Task: estimate the GGA-PBEsol result for tetragonal PtRu in #129.
Answer: resistivity at 300 K 8.7 μΩ cm

Q: What does HSE give for rhombohedral AlMo₃Nb₃Pt in #146?
A: The calculated band gap is 0.00 eV.

Task: estimate the PET-OMat-S+D3(BJ) (machine-learned potential) result for trigonal InLi₂NaP₂ in #164.
Answer: volume 16.4 Å³ per atom

Q: What does HSE12 give for tetragonal LaNaO₄V in #129 (uniaxial [001] strain of -0.75%) (remark: not the ground state)?
A: The largest spin moment on one atom is 0.774 μB, the energy relative to the unstrained cell is 0.194 meV/atom and the uniaxial stress, positive in tension is -0.666 GPa.